{"compound": "ZrAgZn2", "space_group": "Fm-3m", "system": "(110) surface, 11.3 Å film", "method": "rev-vdW-DF2", "DOS near E_F (about ±0.2 eV) [states/eV per atom]": 0.586}
{"compound": "TiO2(B)", "space_group": "C2/m", "system": "Bi substituting for Ti (5-fold site), 1 in 12", "method": "PBEsol", "net spin magnetization integrated over the cell [μB]": 1, "max. atomic spin moment m_s [μB]": 0.126}
{"compound": "Hf4AlC2Sb", "space_group": "P-6m2, no. 187", "method": "mBEEF", "DOS near E_F (about ±0.4 eV) [states/eV per atom]": 0.358}
{"compound": "scandium indium aluminum nitride Sc4In2AlN7", "space_group": "C2/m, no. 12", "system": "neutral Sc on the In site, 42-atom cell", "method": "GW (G0W0 from r2SCAN)", "calculated largest spacing between adjacent energy levels near the Fermi level [eV]": 1.974, "calculated ε(lowest unoccupied) − ε(highest occupied) [eV]": 1.974}
{"compound": "CoSeS", "space_group": "P3m1, no. 156", "system": "atomically thin sheet, 2 layers", "method": "HSE06", "remark": "doubtful", "work function Φ [eV]": 5.92}
{"compound": "ordered FeCo2In0.5Ga0.5", "space_group": "P4/mmm, no. 123", "method": "LDA", "magnetic moment [μ_B/atom]": 1.25}
{"compound": "Ba-Ca-Sn compound BaCa2Sn", "space_group": "Cmcm, no. 63", "system": "(001) face, 9.0 Å film", "method": "HSE06", "DOS near E_F (about ±0.2 eV) [states/eV per atom]": 0.938}
{"compound": "NiAs-type AlAs", "space_group": "P6_3/mmc, no. 194", "system": "Na substitutional on Al, 6.25% Na", "method": "PBEsol", "DOS near E_F (about ±0.4 eV) [states/eV per atom]": 0.332}